With r²SCAN, we obtain for MgScCu₄ in F-43m (+1% [111] uniaxial strain) (remark: without LO-TO splitting) a top optical phonon of 297 cm⁻¹.

Calculations on LiSnNO in R3m with GGA-PBEsol yield an elastic constant C13 of 35.73 GPa, an elastic constant C33 of 111.0 GPa, an elastic constant C44 of 26.82 GPa, a Poisson's ratio (Hill average) of 0.291, a longitudinal speed of sound in a polycrystal of 5.338 km/s and a transverse speed of sound in a polycrystal of 2.897 km/s.

With MACE-MPA-0 (machine-learned potential), we obtain for SrPbO2 in Pmmn (remark: doubtful: it relaxed to a cell whose proportions differ from the given one's by over 8%) a lowest optical phonon at the zone centre (negative if imaginary) of 21.18 cm⁻¹.

With optPBE-vdW, we obtain for CaSrF2 in C2/m a volume of 22.9 Å³ per atom.

Calculations on Mg₃Sc₄Rh in P4/mmm with r²SCAN yield a volume of 21.7 Å³ per atom.

With HSE, we obtain for WSiC₂ in P6₃mc (remark: doubtful: it includes the strain energy of another functional's geometry) an energy of formation of 0.35 eV per atom.

Calculations on Ga₃AlP₄ in Pm with GGA-PBEsol yield a volume of 20.2 Å³ per atom.

Calculations on Sc₇GaN₈ in Cmmm with GGA-PBEsol yield an energy of formation of -1.80 eV per atom.

Calculations on Mo₃WO₁₂ in Cm (ε_biax = +2.4% in the (001) plane, all other strains zero) with GGA-PBEsol yield an energy relative to the unstrained cell of 13.18 meV/atom and a mean in-plane stress, positive in tension of 5.664 GPa.

With r2SCAN+D3(BJ), we obtain for Nb₃MoS₈ in R3m (biaxially strained by -3% in the (0001) plane) a density of states within about 0.4 eV of the Fermi level of 0.549 states/eV per atom, an energy relative to the unstrained cell of 29.59 meV/atom and a mean in-plane stress, positive in tension of -8.722 GPa.

With mBEEF, we obtain for ScZr₃ in P-6m2 a volume of 23.5 Å³ per atom.

With rVV10, we obtain for Cu₂SnBr₆ in R-3 (remark: without LO-TO splitting) a top optical phonon of 201 cm⁻¹.

With r2SCAN+SOC, we obtain for Mg2PdZn in Immm a density of states within about 0.4 eV of the Fermi level of 0.288 states/eV per atom.

Calculations on Mo₆RhAl in Pm-3 with HSE12s yield a volume of 14.8 Å³ per atom.

With GGA-PBEsol, we obtain for Ti₂NbSi₃ in P-6m2 a density of 5.042 g/cm³, a mean distance to the nearest neighbour of 2.657 Å, a lattice constant a of 2.882 Å, a lattice constant c of 12.50 Å and a mean distance from the Si site to its 12 nearest neighbours of 2.774 Å.

With r2SCAN+D3(BJ), we obtain for AgCOBr in Pmn21 (remark: without LO-TO splitting) a top optical phonon of 2156 cm⁻¹.